{"formula": "am-Al2O3 with 7.2 F per nm² of surface", "case": "ligand transfer F* + AlH(CH3)2 → H* + AlF(CH3)2, which hands H to a top Al atom (originally bonded to 2 O and 2 F), 1.11 nm² cell", "xc": "rev-vdW-DF2//r2SCAN+rVV10", "remark": "not checked against measurements; one patch of a glass that a learned potential made; the surface is metastable, as it has a lower form", "adsorption energy before reaction (negative if bound) [eV]": -1.54, "reaction energy (from the separated reactants to the separated products) [eV]": -0.20}
{"formula": "Al(acac)Cl adsorbed on Al/Rh-terminated RhAl(110)", "case": "acac: acetylacetonate", "xc": "rev-vdW-DF2", "longest C-O bond length within the adsorbate [Å]": 1.45, "Al-Cl bond length within the adsorbate [Å]": 2.12}
{"formula": "Cl substituting for Si at the (113) twin boundary in C54 TiSi2", "case": "1.4 solute atoms per nm², with a the shortest axis and c the longest", "xc": "RPBE", "remark": "not checked against measurements", "segregation energy from the same sort of site in bulk TiSi2 (negative if bound) (most stable site) [eV]": -0.90}
{"formula": "amorphous SiOCN with 11 at.% H (Si40O40N18C10H14 model)", "case": "reaction Si-O + H2 → Si-H + H-O of one molecule with one Si-O bond, at one 1.62 Å bond picked as typical, with the attacked Si bonded to 3 O and 1 N, and the leaving O to 2 Si at an angle of 120° to the bond, in the product", "xc": "r2SCAN+rVV10", "remark": "the glass is a bond-switching model; the attacked bond doesn't fully break", "distance from the attacked Si to the leaving O [Å]": 2.04, "distance from the attacked Si to the molecule's attacking H [Å]": 1.44, "distance from the molecule's attacking H to the transferred H [Å]": 3.96, "distance from the leaving O to the transferred H [Å]": 0.98}
{"formula": "gas-phase reaction B(NEtMe)3 + H2S → B(NEtMe)2(SH) + HNEtMe", "xc": "ωB97M-V//PBE0-D3(BJ)", "remark": "not checked against measurements; the barrier from the reactants' complex may be much higher", "activation enthalpy at 298 K (one step, from separated reactants) [kJ/mol]": 71.1, "Gibbs energy of activation at 298 K and 1 bar (one step, from separated reactants) [kJ/mol]": 119, "Gibbs energy of activation at 500 K and 1 bar (one step, from separated reactants) [kJ/mol]": 151, "Gibbs energy of activation at 700 K and 1 bar (one step, from separated reactants) [kJ/mol]": 183}
{"formula": "the aqueous cleavage of the Si-O bond of Si(CH3)3-OH (a cluster model of a low-k organosilicate) by F⁻", "case": "3 further explicit waters, etchant at 1 mol/L, associative path", "xc": "LC-ωPBE-D3(BJ)/SMD//B3LYP-D4", "remark": "this method missed its lab check; the change with temperature is unreliable", "log10 of the Eyring rate per bond in s⁻¹ (80 °C, 1 mol/L of etchant)": -4.4}
{"formula": "monoclinic ZrO2", "sg": "P21/c", "case": "S on O's site, on the O site with 3 Zr neighbours at a mean 2.09 Å, net spin 1 μB at charge +1 and 0 μB at charge 0", "xc": "HISS", "remark": "it has rearranged away from the named sites; one charge is never the lowest (negative U); such values missed their lab check", "vertical emission energy if radiative (electron capture at charge +1) [eV]": 2.49, "vertical photoionization energy (electron release from charge 0) [eV]": 5.19}
{"formula": "O vacancy in TiN(001)/m-ZrO2(010)/TiN(001)", "case": "4.3 Å from the electrode's outer plane at interface 2, in the monoclinic ZrO2, at a site bonded to 3 Zr, 9.2×10¹³ per cm²", "xc": "HSE06", "remark": "one site in one model; includes a wider rearrangement of the stack; not checked against measurements", "formation energy at the electrode's Fermi level (against O2 molecules) [eV]": 5.74, "scavenging energy to move this site's O into the electrode (negative if favourable) (on an inner site of the electrode's N in its middle plane, which is pushed towards the interface or into it) [eV]": 7.34, "scavenging energy to move this site's O into the electrode (negative if favourable) (in a vacancy of N that the electrode already has) [eV]": 1.76, "energy to move this site's O to the nearer interface (negative if favourable) [eV]": 0.42}
{"formula": "CoCp(CO)2 adsorbed on bare Ru(0001)", "case": "coverage 0.99 per nm², intact", "xc": "r2SCAN+rVV10", "remark": "this method missed its lab check; at best metastable, as a reacted form is lower in r2SCAN+rVV10", "adsorption energy (negative if bound) [eV]": -3.85}
{"formula": "polar Pca2₁ Hf0.5Zr0.5O2 containing Sc on 6.25% of cation sites together with compensating O-site vacancies on 1.56% of O sites", "case": "(001) film at +2% biaxial strain, one quasi-random Hf15Zr15Sc2O63 cell", "xc": "LDA", "remark": "not checked against measurements", "mean static permittivity (at fixed strain)": 24.5, "static permittivity normal to the film (at fixed strain)": 24.9, "mean optical permittivity": 5.28, "static permittivity along the long axis a (at fixed strain)": 21.4, "static permittivity along b (at fixed strain)": 27.2, "static permittivity along the polar axis c (at fixed strain)": 24.9}
{"formula": "the reaction Mo(N(CH3)2)4(g) + 4 (CH3)2NNH2(g) → Mo(s) + 4 CH3NCH2(g) + 8 HCN(g) + 14 H2(g)", "xc": "rev-vdW-DF2", "remark": "this method missed its lab check, putting depositions too far uphill", "electronic reaction energy [eV]": 15.34, "reaction free energy with each gas at 1 bar (200 °C) [eV]": -2.42, "reaction free energy with each gas at 1 bar (300 °C) [eV]": -5.35, "reaction free energy with each gas at 1 bar (400 °C) [eV]": -8.31}
{"formula": "gaseous In(allyl)Me2⁺", "case": "doublet, cation of: (allyl)dimethylindium", "xc": "ωB97X-D3(BJ)", "Hirshfeld charge on the In atom [e]": 0.74, "Hirshfeld charge on the allyl ligand [e]": 0.34, "Hirshfeld charge on each methyl ligand [e]": -0.04, "Hirshfeld spin population on the In atom": 0.08, "Hirshfeld spin population on the allyl ligand": 0.91, "Hirshfeld spin population on each methyl ligand": 0.01}
{"formula": "F-transfer step from adsorbed CCF3 to the Ir(111) surface, CCF3* → CCF2* + F*", "xc": "r2SCAN+rVV10//rev-vdW-DF2", "remark": "not checked against measurements", "reaction energy (each species adsorbed separately) [eV]": 0.43}
{"formula": "zero-bias junction of w-AlN(0001) with Ni-terminated NiSi2(001) on both sides", "case": "8 cation planes thick, fluorite-type NiSi2 strained to fit the film, abrupt single-domain model", "xc": "HSE06 band edges on the r2SCAN+rVV10 line-up", "remark": "this method missed its lab check; an electrode reconstructed", "electron barrier (interface that the polarization points away from) [eV]": 3.01, "electron barrier (interface that the polarization points toward) [eV]": 2.28, "hole barrier (interface that the polarization points away from) [eV]": 2.63, "hole barrier (interface that the polarization points toward) [eV]": 3.36}
{"formula": "bare (0001)-oriented cobalt surface", "case": "ordered monolayer of the sulfonic acid C12H26O3S (R-SO3H → RSO3* + ½ H2, R = dodecyl), 4.76 molecules per nm², 1 per cell", "xc": "optB88-vdW on rev-vdW-DF2 geometries", "remark": "not checked against measurements; noisy by about 0.05 eV", "work function of the uncoated surface [eV]": 5.24}
{"formula": "second intermediate in the aqueous cleavage of the Si-C bond of SiF3-CH2SiH3 (a cluster model of SiC or SiCO) by HF2⁻", "case": "3 further explicit waters, etchant at 1 mol/L, associative path; at this point: adduct", "xc": "ωB97M-V/SMD//B3LYP-D4", "Si-C Wiberg bond order (bond to the leaving group)": 0.67, "intrinsic atomic orbital charge on the central Si [e]": 1.91, "intrinsic atomic orbital charge on the leaving C [e]": -1.11}
{"formula": "Pca2_1 HfO2:(Gd,Si) with 6.25% Gd and 3.12% Si on the cation sublattice and 1.56% charge-compensating V_O on the O sublattice", "case": "stress-free, one quasi-random Hf29Gd2SiO63 cell", "xc": "r2SCAN+rVV10", "effective coordination number of O": 3.2, "mean bond length of O [Å]": 2.100}
{"formula": "gas-phase ion-pair formation e⁻ + HfH(iPr)3 → HfH(iPr)2⁺ (rearranged) + iPr⁻ + e⁻", "xc": "ωB97M-V//ωB97X-D3(BJ)", "remark": "not checked against measurements", "thermochemical threshold energy at 0 K [eV]": 8.81}
{"formula": "an interstitial O2 molecule in amorphous In-Ga-Zn oxide (In:Ga:Zn = 5:1:6)", "case": "at a site beside a void where it rests at charge 0 as a triplet O2 molecule, with O bonded to no metal, and O bonded to In at 2.60 Å, Fermi level at the conduction band minimum, against O2 gas", "xc": "HSE06", "remark": "a learned potential made the glass; not checked against measurements, and a related check on crystals missed; without dispersion; one site in one model", "formation energy (charge 0) [eV]": 1.30, "formation energy (charge -1) [eV]": 0.64, "formation energy (charge -2) [eV]": 0.45}
{"formula": "beta-trisilicon tetranitride", "case": "complex formed by Ge replacing Si and the N vacancy, on the N site with 3 Si neighbours at a mean 1.73 Å, net spin 1 μB at charge 0 and 0 μB at charge -1, in a metastable form at charge -1", "xc": "r²SCAN", "remark": "such energies were too low in their lab check", "vertical emission energy if radiative (electron capture at charge 0) [eV]": 1.50, "vertical photoionization energy (electron release from charge -1) [eV]": 3.58, "vertical emission energy if radiative (hole capture at charge -1) [eV]": 1.40, "vertical photoionization energy (hole release from charge 0) [eV]": 3.48}
{"formula": "intermetallic AuAl", "sg": "P2_1/m", "case": "V_AuV_Al, cell with β = 92°", "xc": "r²SCAN", "remark": "not checked against measurements; a lower path may exist", "migration volume (along b) [Å³]": -2.9, "Vineyard attempt frequency (along b) [THz]": 54, "magnitude of the saddle's imaginary frequency (along b) [THz]": 0.7}
{"formula": "gas-phase dissociation AlBr3(thf) → AlBr2(thf) + Br", "case": "thf: tetrahydrofuran", "xc": "r2SCAN-D4//ωB97X-D3(BJ)", "remark": "not checked against measurements", "bond dissociation energy at 0 K [eV]": 4.50}
{"formula": "the gas-phase protolysis SiH3N(CH3)2 + CH3OH → SiH2(N(CH3)2)(OCH3) + H2", "xc": "ωB97X-D3(BJ)", "Si-O distance (new bond in the first product) [Å]": 1.65, "Si-O Mayer bond order (new bond in the first product)": 1.14, "Hirshfeld charge on the Si in the first product [e]": 0.41, "H-H distance (new bond in the second product) [Å]": 0.76, "H-H Mayer bond order (new bond in the second product)": 1.00}
{"formula": "gas-phase dissociative ionization e⁻ + ZrCp(NMe2)2 → Zr(NMe2)2 + Cp⁺ + 2 e⁻", "xc": "r2SCAN-D4//ωB97X-D3(BJ)", "remark": "not checked against measurements; a ground state's spin is unsure", "thermochemical threshold energy at 0 K [eV]": 12.45}